Computed values

Q: What does RPBE give for HfZrTi2O8 (Pm, no. 6) (uniaxial [001] strain of +2%)?
A: The CBM effective mass is 1.04 m_0.

Q: What does DFT (PBE) give for AlHf2VO8 (I-4, no. 82)?
A: The CBM effective mass is 2.83 m_0.

Q: What does DFT (r2SCAN) give for In5GaAl2N8 (Cm, no. 8) (ε_biax = -3.6% in the (001) plane)?
A: The CBM effective mass is 0.14 m_0.

Task: estimate the DFT (r2SCAN) result for AlZr2NbO8 (I-4, no. 82) (uniaxial [001] strain of -1%).
Answer: CBM effective mass 1.41 m_0

Task: estimate the DFT (PBE) result for Zn2CdHgTe4 (Cm).
Answer: CBM effective mass 0.05 m_0

Q: What does DFT (PBE) give for cubic BaTiO3 (ε_biax = -1% in the (111) plane)?
A: The CBM effective mass is 0.59 m_0.
As measured, unstrained BaTiO3 (phase not stated) has an electron mass of 10 m_e (smallest effective mass, slightly oxygen-deficient).

Task: estimate the LAK result for GdVO4 (I41/amd, no. 141) (ε_biax = -2% in the (110) plane).
Answer: CBM effective mass 1.13 m_0

Task: estimate the DFT (PBEsol) result for LiCd5O3F5 (R3m).
Answer: CBM effective mass 0.25 m_0

Q: What does DFT (PBEsol) give for KLiCu2Te2 (P-3m1, no. 164)?
A: The CBM effective mass is 0.16 m_0.

Task: estimate the DFT (PBEsol) result for InAl2PAs2 (I-4m2, no. 119) (P = 2 GPa) (remark: doubtful).
Answer: CBM effective mass 0.33 m_0

Task: estimate the DFT (PBE) result for MgBiSbSe4 (C2/m, no. 12) (uniaxial [100] strain of -1%) (remark: doubtful: the differences between the cells may be largely numerical noise or rounding).
Answer: CBM effective mass 0.28 m_0

Task: estimate the DFT (PBEsol) result for Pb2ZrTiO6 (I4/m, no. 87) (ε_biax = +1.5% in the (001) plane) (remark: doubtful).
Answer: CBM effective mass 0.78 m_0

Task: estimate the DFT-LDA result for Ba3ZrTi2O9 (Pmm2) (+3.6% biaxial strain in the (001) plane, other dimensions held).
Answer: CBM effective mass 0.72 m_0

Q: What does DFT (PBE) give for LaAgO2 (R-3m, no. 166) (cell parameters taken from LuAgO2) (remark: doubtful)?
A: The CBM effective mass is 0.52 m_0.

Task: estimate the DFT (PBE) result for HfTiO4 (P-4m2) (remark: doubtful).
Answer: CBM effective mass 1.13 m_0

Q: What does DFT (PBE) give for InGaO3 II (P = 3 GPa)?
A: The CBM effective mass is 0.19 m_0.